Calculated properties

We ran DFT (LDA) on tetragonal intermetallic Sc2NiGa in P4/mmm, No. 123 and found that its density of states N(E) averaged over approximately E_F ± 0.2 eV is 0.624 states/eV per atom and its mean Fermi velocity ⟨v_F⟩ is 3.651 10⁵ m/s.

When the point defect Sc_Nb in L12 NbIr3 (sublattice concentration 1/8) is calculated with LAK (remark: doubtful: it includes the strain energy of another functional's geometry), the substitution energy is -0.5 eV.

We ran EV93 on the (110) surface of RhGaSb in F-43m (10.8 Å film) and found that its theoretical energy gap is 0.0 eV.

We ran r²SCAN+D3(BJ) on the point defect As_S in a sheet of HfZr2S3Se3 (sublattice concentration 1/12) (remark: doubtful) and found that its work function is 6.3 eV.

When the neutral point defect N_i in orthorhombic LaZrNO2 in Pnma, No. 62 (relative to the pure elements, supercell of 40 atoms) is calculated with DFT-HSE06, the defect formation energy is 1.5 eV.

When the monoclinic intermetallic Fe3Pt2Ni (100) surface in C2/m, No. 12 (film 12.8 angstroms in thickness) is calculated with GAM, the work function is 4.8 eV.

We ran DFT (LDA) on the orthorhombic cesium gallium phosphide CsGaP (100) surface in Immm, No. 71 (film 3.8 angstroms in thickness) and found that its ionization potential (IP) is 3.7 eV.

When monoclinic Gd2SCl4 in C2/c, No. 15 is calculated with DFT-PBEsol, the shortest interatomic distance is 2.712 Å.

We ran DFT-r2SCAN on the neutral point defect Ag_i in trigonal francium silver sulfide FrAg3S2 in P-3m1, No. 164 (36-atom host supercell) (remark: doubtful: the moment doesn't fit the electron count, so bands are partly filled on this k-mesh) and found that its total spin moment m_s of the cell is 0.778 μB and its largest local magnetic moment (spin contribution) is 0.170 μB.

When the neutral point defect V_Zr (13-fold site) in hexagonal intermetallic Zr6CoSn2 in P-62m, No. 189 (relative to the pure elements, supercell of 27 atoms) is calculated with DFT-HSE06 (remark: doubtful: it includes the strain energy of another functional's geometry), the defect formation energy is 2.7 eV.

When the (010) surface of Sr2ZnGa2 in C2/m (4.7 Å film) is calculated with DFT-HSE06, the density of states N(E) averaged over approximately E_F ± 0.2 eV is 0.489 states/eV per atom.

We ran DFT (LDA) on a (10-10) film of Rb2O (about 14 Å thick) and found that its ionization potential (IP) is 2.1 eV.